Simulation summary

Within r²SCAN+rVV10 on rescaled rev-vdW-DF2 geometries, a single Ir-for-Co substitution 3.8 Å under the terminating Si plane of CoSi$_2$(111) (remark: the same calculation in rev-vdW-DF2 missed its lab check on pure metals; the thin clean slab is slightly more stable with its upper planes slid) is found to have an incorporation energy of Ir in place of Co with respect to crystalline Ir and ferromagnetic crystalline Co of -0.12 eV.
the reaction Al(N(CH3)2)(CH3)2* → Al(CH3)2* + N(CH3)2* on Mo(321) was studied in harmonic transition-state theory on r²SCAN+rVV10//rev-vdW-DF2 (remark: the same calculation in rev-vdW-DF2 missed its lab check on barriers), where its log10(k$_f$/s⁻¹) at 200 °C equals 11.9, its log10(k$_f$/s⁻¹) at 300 °C equals 12.1, its log10(k$_f$/s⁻¹) at 400 °C equals 12.3, its lg(k$_{rev}$/s⁻¹) at 300 °C, site-normalised, unit coverages equals 4.7 and its log10 of the reactive uptake coefficient per gas-surface collision at T = 300 °C equals 0.0.
heavily doped GaAs (F-43m) with 3.7% substitution of Ga by Si ([Si] = 8.1×10²⁰ cm⁻³) (non-SOC calculation, ordered array of neutral impurities, host at its undoped r2SCAN lattice constants) was studied in LAK on r²SCAN geometries (remark: not checked against measurements), where its height of the L valley above the bottom of the conduction band in the pure host equals 0.272 eV and its change in L-valley energy upon doping, measured from the conduction band edge equals 0.033 eV.
An O atom (of a hydroxyl; neighbours Ga at 1.92 Å (which has 5 O), Zn at 1.98 Å (5 O); H at 0.983 Å; 0.98 Å from the defect) at interstitial H (charge -1; as a hydroxyl; nearest metals Ga at 2.4 Å, Ga at 2.4 Å, Zn at 2.6 Å, Zn at 3.1 Å and Zn at 3.1 Å) in amorphous InGaZnO$_4$ was studied in HSE06 ΔSCF on r²SCAN geometries (remark: a learned potential made the glass; metals trap two of the electrons, and in HSE06 such forms are almost never as stable as charge +1; includes a lasting rearrangement of the glass; without the cell's charged background, about 0.2 eV higher per unit of positive charge), where its O 1s core-level shift (CLS) from the mean O binding energy in the pristine film equals 0.28 eV.
gaseous Ru(allyl)I(CO)2 (name: (allyl)dicarbonyliodoruthenium) was studied in ωB97M-V//ωB97X-D3(BJ), where its I 5p weight in the hole orbital created by vertical ionization equals 77 %, its Ru 4d weight in the hole orbital created by vertical ionization equals 16 %, its C 2p weight in the hole orbital created by vertical ionization equals 5 % and its rms radius of the orbital vacated by ionization without geometry relaxation equals 1.9 Å.
Within r²SCAN, an O atom (bonded to 3 In and 1 Zn; to 2 In and 2 Zn without the defect; 2.68 Å from the defect) at an O vacancy holding one H (charge -1; as H on metal; the missing O was bonded to 2 In and 1 Zn; nearest metals In at 1.6 Å, In at 1.8 Å, Zn at 2.3 Å, In at 3.2 Å and In at 3.3 Å) in a-In-Zn-O (cation ratio In:Zn = 1:1) (remark: not checked against measurements; a learned potential made the glass; the structure isn't a minimum in HSE06; it may ionize in a larger cell; metals trap two of the electrons, and in HSE06 such forms are almost never as stable as charge +1; without the cell's charged background, about 0.2 eV higher per unit of positive charge; with the core hole its sign may differ) is found to have an O 1s binding energy shift without final-state effects, relative to the O average in the defect-free film of 0.16 eV and an O 1s binding energy shift without final-state effects, relative to the same atom in the absence of the defect of 0.01 eV.
Within PBEsol, a single Cu adatom on Ta(110) with Ir in a quarter of its top layer (remark: the same calculation in r2SCAN+rVV10 missed its lab check on metal adatoms; the added element's arrangement is assumed) is found to have an E$_{ads}$ (vs. isolated atom, negative = bound) of -3.860 eV.
A surface Cl atom (bonded to Hf; level with the surface's top heavy atom; one of 3 alike) of chlorinated monoclinic HfO2(-111), with 2.3 terminal Cl and 6.9 bridging Cl per nm² was studied in r²SCAN on r²SCAN+rVV10 geometries, where its initial-state Bader charge of Cl (no core hole) equals -0.66 e and its Cl Bader charge (core-hole state, incl. hole charge) equals 0.06 e.
Within HSE06-D3(BJ)//r²SCAN+rVV10, the reaction O-H* + Hf(NMe2)4 → O-Hf(NMe2)3* + HNMe2 (first ligand exchange) on Ge(100)-(2×1), OH + H on every dimer, non-alternating (all OH on the same side of the dimer row) (lateral cell area of 1.28 nm²) (remark: not checked against measurements) is found to have a ΔE$_{ads}$ before reaction (negative if bound) of -1.32 eV, an overall reaction energy, from separated reactants to separated products of -1.59 eV, a ΔE$_{rxn}$ from the separated reactants to the adsorbed products, prior to desorption of -2.71 eV and a desorption energy of the gas-phase product of 1.12 eV.
Within r²SCAN, interstitial H in amorphous In-Ga oxide (In:Ga = 1:5) (charge -1, as a hydroxyl whose O is bonded to Ga at 1.91 Å, Ga at 2.03 Å, with the next O 1.54 Å from H) (remark: a learned potential made the glass; this method's wavenumbers just missed their lab check) is found to have a harmonic wavenumber of the O–H stretching mode of 2890 cm-1, an O-H bond length of 1.005 Å and a q$_{Bader}$(H) of 0.64 e.
Within DD-r²SCAN, substitutional W in cubic diamond (carbon) (most favourable atomic arrangement for each defect charge) is found to have a (+/0) thermodynamic transition level above the valence band edge of 1.27 eV, a pressure coefficient of ε(+1/0) − E$_V$ of 1 meV/GPa and a linear pressure coefficient of E$_{CBM}$ − ε(+1/0) of 4 meV/GPa.
gaseous RhO3 (name: rhodium trioxide) was studied in B2GP-PLYP-D3(BJ)//ωB97X-D3(BJ), where its relative electronic energy of the quartet state (doublet = 0) equals 0.67 eV.